Computed values

With r2SCAN+SOC, we obtain for tetragonal HfSrN₂ in P4/nmm, No. 129 a mean atomic volume of 16.6 Å3/atom.
Calculations on monoclinic Sr₄SeS₅ in Cm, No. 8 with PET-OMAD-S (machine-learned potential) yield a mean atomic volume of 25.2 Å3/atom.